amorphous In-Ga-Zn oxide (In:Ga:Zn = 2:1:1), O atom (bonded to 1 In and 2 Ga; 3.88 Å from the defect) at interstitial H (charge +1; as a hydroxyl; nearest metals In at 2.6 Å, In at 2.7 Å, In at 2.7 Å, Zn at 2.8 Å and Ga at 3.2 Å) by r2SCAN (remark: not checked against measurements; a learned potential made the glass; without the cell's charged background, about 0.2 eV higher per unit of positive charge; with the core hole its sign may differ) -> initial-state O 1s binding energy relative to the average for oxygen in the defect-free film 0.60 eV, initial-state O 1s core-level shift (CLS) from the same atom's binding energy in the pristine structure 0.15 eV
amorphous 5:1:6 indium-gallium-zinc oxide, O atom (bonded to 3 In and 1 Ga; 3.59 Å from the defect) at an O vacancy (charge +2; the missing O was bonded to 1 In, 1 Ga and 2 Zn; nearest metals Zn at 2.0 Å, Ga at 2.1 Å, In at 2.3 Å, Zn at 2.8 Å and Zn at 3.0 Å) by r2SCAN (remark: not checked against measurements; a learned potential made the glass; without the cell's charged background, about 0.2 eV higher per unit of positive charge; with the core hole its sign may differ) -> initial-state O 1s binding energy relative to the average for oxygen in the defect-free film 0.30 eV, initial-state O 1s core-level shift (CLS) from the same atom's binding energy in the pristine structure 0.21 eV